Computed values

AuNdSb2 (space group P4/nmm, no. 129) by hybrid DFT (HSE06) (remark: doubtful: the run may have ended in a false, metastable or unconverged electronic or spin state) -> density of states within about 0.2 eV of the Fermi level 1.031 states/eV per atom, spin polarisation near the Fermi level 69.37 %, largest spin moment on one atom 3.343 μB
UHg2 (space group P6/mmm) by TASK -> density of states within about 0.2 eV of the Fermi level 0.699 states/eV per atom, mean Fermi velocity 2.978 10⁵ m/s, spin polarisation near the Fermi level 63.86 %, largest spin moment on one atom 3.230 μB
Ca4S3 (11-20) (space group R-3m, no. 166), d_slab = 9.9 Å by v2-sregTM -> density of states within about 0.2 eV of the Fermi level 0.367 states/eV per atom
Zn3Zr2Sc (110) (space group P4/mmm, no. 123), d_slab = 9.3 Å by DFT-PBEsol -> density of states within about 0.2 eV of the Fermi level 1.023 states/eV per atom
AgSbSe3 (space group C2/m), (100) surface, 13.6 Å film by hybrid DFT (HSE06) -> density of states within about 0.2 eV of the Fermi level 0.428 states/eV per atom
Pd2Pt3Fe5 (110) (space group P4/mmm, no. 123), d_slab = 7.6 Å by hybrid DFT (HSE06) -> density of states within about 0.2 eV of the Fermi level 0.329 states/eV per atom, spin polarisation near the Fermi level -32.81 %, largest spin moment on one atom 3.530 μB
Ga2TiZr2 (space group P4/mbm, no. 127) by HISS -> density of states within about 0.2 eV of the Fermi level 0.308 states/eV per atom, spin polarisation near the Fermi level 16.31 %, largest spin moment on one atom 1.454 μB
NiRh2Ge (110) (space group Fm-3m, no. 225), d_slab = 6.2 Å by HISS (remark: doubtful: the cells may be in different spin or electronic states, so their differences needn't come from the stated change) -> density of states within about 0.2 eV of the Fermi level 0.195 states/eV per atom, spin polarisation near the Fermi level 20.90 %, largest spin moment on one atom 1.399 μB
RhPtLaGe2, (100) slab, ~8 Å thick, indexed on the ordered crystal's axes, outermost Pt replaced by Ni by optB88-vdW -> density of states within about 0.2 eV of the Fermi level 0.673 states/eV per atom
Ni2SrSi (100) (space group Pmmn, no. 59), d_slab = 6.0 Å by DFT (LDA) -> density of states within about 0.2 eV of the Fermi level 0.646 states/eV per atom
Pd3La3Ge, (010) slab, ~9 Å thick, indexed on the ordered crystal's axes, outermost La replaced by Y by hybrid DFT (HSE06) -> density of states within about 0.2 eV of the Fermi level 0.542 states/eV per atom
Ga2Ag2Ca (space group P4/nmm, no. 129) by GAM -> density of states within about 0.2 eV of the Fermi level 0.444 states/eV per atom
TiYGe (100) (space group I4/mmm, no. 139), d_slab = 6.0 Å by hybrid DFT (HSE06) -> density of states within about 0.2 eV of the Fermi level 0.353 states/eV per atom, spin polarisation near the Fermi level 11.75 %, largest spin moment on one atom 1.676 μB
Sn4Ti7 (10-11) (space group R-3m, no. 166), d_slab = 4.8 Å by r²SCAN+D3(BJ)-ATM -> density of states within about 0.2 eV of the Fermi level 0.858 states/eV per atom
YAg2GaAl (space group P4/nmm), (100) surface, 4.1 Å film by DFT-PBEsol -> density of states within about 0.2 eV of the Fermi level 0.776 states/eV per atom
Sc4CN (space group C2/m) by DFT (r2SCAN) -> density of states within about 0.2 eV of the Fermi level 0.493 states/eV per atom